{"formula": "bare Ru(0001) slab", "case": "reaction [C5H5N]* + Ru(tmm)(CO)3 → [C5H5N]Ru(tmm)(CO)2* + CO (Ru(tmm)(CO)3 = tricarbonyl(trimethylenemethane)ruthenium) at a full inhibitor layer of pyridine (bound by pyridine → pyridine*; 2.5 per nm²), 1.57 nm² cell, gas at 10 Pa", "xc": "transition-state theory on r²SCAN+rVV10", "remark": "not checked against measurements; an unconfirmed saddle; with estimated vibrations", "log10(A / s⁻¹) for the reaction from the adsorbed state at 250 °C": 12.5, "log k (base 10, k in s⁻¹) for the surface reaction from the adsorbed state at 250 °C": -3.2}
{"formula": "monoclinic Ta₂Te₃", "sg": "#12", "case": "r2SCAN structure, axes b < c < a", "xc": "r²SCAN + spin-orbit coupling", "remark": "without dispersion, so weakly bound layers or chains may lie too far apart", "product of bulk resistivity and electron mean free path ρ0λ (constant λ, conductivity averaged over directions) [×10⁻¹⁶ Ω m²]": 61.3}
{"formula": "β-Ga2O3 (C2/m) with B on 8.33% of the Ga sites (3.2×10²¹ cm⁻³)", "case": "periodic array of neutral dopants, site beside 4 O, at the undoped r2SCAN lattice, no spin-orbit coupling", "xc": "LAK on r²SCAN geometries", "remark": "not checked against measurements", "dopant-induced energy shift of the lowest-lying state split from the valence-band edge [eV]": -0.084, "spectral weight in the lowest-energy level arising from valence band edge splitting [%]": 7, "doping-induced shift of the second-lowest sublevel of the split valence band edge [eV]": -0.026, "spectral weight of the second-lowest VBM-derived level [%]": 78}
{"formula": "Ni", "sg": "Fm-3m", "case": "B migration by the interstitial mechanism, path: the lowest for long-range travel", "xc": "RPBE", "remark": "this method missed its lab check", "activation energy for migration under hydrostatic strain, volume change -1.5% [eV]": 1.444, "activation energy for migration under hydrostatic strain, volume change +1.5% [eV]": 1.374, "Em at -2% biaxial (111) in-plane strain, most favourable orientation [eV]": 1.208, "Em at +2% biaxial (111) in-plane strain, most favourable orientation [eV]": 1.147, "minimum hopping barrier among orientations at ε = -1% under uniaxial stress σ ∥ [100] [eV]": 1.359, "minimum hopping barrier among orientations at ε = +1% under uniaxial stress σ ∥ [100] [eV]": 1.370}
{"formula": "4H-SiC", "sg": "P63mc", "case": "C on Si's site next to Mg on Si's site, 4H polytype, charge 0, C1 but nearly Cs symmetry, local vibrational mode: the highest of 4, mainly a stretch of C-C", "xc": "r2SCAN", "remark": "the ground state's spin is unsure", "harmonic wavenumber [cm^-1]": 1228, "harmonic wavenumber ν̃ with the defect's carbon-12 atom replaced by carbon-13 [cm^-1]": 1203, "harmonic LVM frequency ω with ¹³C instead of ¹²C at one neighbour 1.42 Å from the defect C atom [cm^-1]": 1208}
{"formula": "reaction CH₂CHO* + O* → CH₂CO* + OH* on the Ir(111) surface", "xc": "rev-vdW-DF2", "remark": "not checked against measurements", "reaction energy with each species adsorbed separately [eV]": -0.12}
{"formula": "reaction MoOCl₄* + Zn* → MoOCl₃* + ZnCl* on the Mo(110) surface", "xc": "r²SCAN+rVV10//rev-vdW-DF2", "remark": "this method puts whole depositions too far uphill", "reaction energy with each species adsorbed separately [eV]": -0.46}
{"formula": "gas-phase reaction GaMe3(C2H4) → GaMe3 + C2H4", "xc": "PBE0-D3(BJ)", "remark": "a ligand is only loosely held", "r(Ga-C), leaving ligand, reactant geometry [Å]": 2.772, "sum of Wiberg-Mayer bond orders to the leaving ligand": 0.20, "atoms-in-molecules (AIM) charge on the leaving ligand in the reactant [e]": 0.05, "electronic dissociation energy with fragments kept at their geometries in the reactant [kJ mol⁻¹]": 35}